| formula | space group | case | functional | remark | result |
|---|---|---|---|---|---|
| Ga2SiS | I-42d | Si-on-S antisite | r²SCAN with HSE06 band edges | - | emission linewidth at 300 K for electron capture by the -1 charge state 0.26 eV |
| Bi3SeS3 | P21/m | (001) slab, Bi-terminated, with 2 S beneath | r²SCAN+rVV10 | - | directionally averaged tensile surface stress 0.3 N/m |
| C17H17ClN2O3 | P-1 | hole self-trapping | r²SCAN+rVV10 | - | energy gain upon self-trapping 0.22 eV; trap level above the valence band edge 0.56 eV; lattice deformation energy 0.34 eV |
| CdZnS2 | Pna21 | Zn vacancy | r²SCAN with HSE06 band edges | - | (2+/0) level relative to the valence band maximum 0.71 eV; (2+/0) level's depth below the conduction band minimum 1.97 eV; (-/2-) level relative to the valence band maximum 1.26 eV; (-/2-) level's depth below the conduction band minimum 1.42 eV |
| chalcopyrite CdSiSb2 | - | Cd-on-Sb antisite | r²SCAN+rVV10 with HSE06 band edges | - | (+/0) level relative to the valence band maximum 0.35 eV; donor ionization energy (+/0) 0.59 eV; acceptor ionization energy (0/-) 0.41 eV; (0/-) level's depth below the conduction band minimum 0.53 eV |
| alpha-TiAu | - | (101) slab, Ti-terminated, with Au beneath | r²SCAN | - | work function φ 3.60 eV |
| MgHgCd2S4 | I-42m | F at the S position, Δμ at the growth limit of lowest defect ΔHf | r²SCAN+rVV10 with HSE06 band edges | - | ΔEf(q = +1) with the Fermi energy at the VBM 0.36 eV; ΔEf(q = -1) with the Fermi energy at the VBM 3.79 eV |
| C32H22F10N2O6 | P-1 | H vacancy, Wyck. 2i, x/a = 0.26, y/b = 0.74, z/c = 0.36 | r²SCAN+rVV10 with HSE06 band edges | further charges may be stable | (+/0) level relative to the valence band maximum 0.40 eV; donor ionization energy (+/0) 3.14 eV |
| InP | F-43m | vacancy-mediated As diffusion on the P sublattice, zinc-blende, q = -1 | HSE06 | - | E_mig for 3D diffusion 2.18 eV; energy of the highest saddle point for an impurity jump 1.97 eV |
| Y5Rh2O12 | C2/m | (11-2) slab, O-terminated, with RhO4 beneath | r²SCAN | - | surface relaxation Δz of the outer O atoms (relative to the slab center, outward positive) 0.01 Å |
| FeCo3Ga2 | P-3m1 | (0001) slab, terminated by half a layer of Ga, with Co and Ga beneath | r²SCAN | - | directionally averaged tensile surface stress 1.2 N/m |
| russellite Bi2WO6 | - | neutral O vacancy, under O-rich growth conditions, 4a site at x = 0.24, y = 0.5, z = 0.78 | r²SCAN | - | formation enthalpy 3.85 eV |
| HgGa4Sb4Te | R3m | C on Sb's site, site 3a at 0 0 0.85, in the growth that favours it most | r²SCAN+rVV10 with HSE06 band edges | - | ΔEf(q = 0) with the Fermi energy at the VBM 2.85 eV; ΔEf(q = -1) with the Fermi energy at the VBM 2.87 eV |
| CaSc2S4 | Pnma | interstitial S | r²SCAN with HSE06 band edges | further charges may be stable | (0/2-) level relative to the valence band maximum 1.96 eV; (0/2-) level's depth below the conduction band minimum 0.31 eV |
| 4H-SiC | - | defect pair of P at the C position and Cl at the C position | HSE06 | Cl_C–P_C(+4) may not be converged; shallow levels aren't counted | highest thermodynamically stable charge state 4 e |
| YP5 | P21/m | S at the P position, 4f position, fractional coordinates 0.29, 0.53, 0.4, optimal growth conditions for forming this defect | r²SCAN with HSE06 band edges | further charges may be stable | defect formation energy with EF halfway between the VBM and CBM 1.13 eV |